Within PBEsol, manganese cobalt gold nitride (MnCo2AuN) (#123) is found to have a lowest optical phonon frequency at Γ (imaginary shown as negative) of 138.5 cm⁻¹.
Within r²SCAN+D3(BJ), Mg3Pd6Ag2Au intermetallic (#12) is found to have a D(E) averaged from about 0.4 eV below to about 0.4 eV above EF of 0.327 states/eV per atom and an E_mix (ref. MgPd2Ag and MgPd2Au, both P4/mmm) of -0.909 meV per atom.
Hg5CdSe2Te4 (#8) (P = 2 GPa) was studied in PET-OMat-S+D3(BJ) (machine-learned potential) (remark: without LO-TO splitting), where its highest phonon wavenumber at q = 0 (without LO–TO splitting) equals 181 cm⁻¹.
Within r²SCAN+D4, wurtzite InAs (P63mc) (-4.5% biaxial strain in the (0001) plane, other dimensions held) is found to have an energy difference ΔE with respect to the unstrained lattice of 57.74 meV per atom and a mean in-plane stress (negative in compression) of -7.986 GPa.
Within GAM, nickel palladium silicide (Ni2PdSi2) (#127) is found to have a cell volume per atom of 11.6 Å³ per atom.
Within PBEsol, Ti3Mo5 (Amm2) (remark: without LO-TO splitting) is found to have a highest phonon wavenumber at q = 0 (without LO–TO splitting) of 281 cm⁻¹.
Within HSE06, ordered In0.4Ga0.6As0.2P0.8 (#44) (remark: doubtful: it includes the strain energy of another functional's geometry) is found to have a formation energy from the elements of -0.41 eV/atom.
Within MS1, ordered MgHf0.5Zr0.5N2 (#10) (remark: doubtful) is found to have a me* of 0.36 m₀.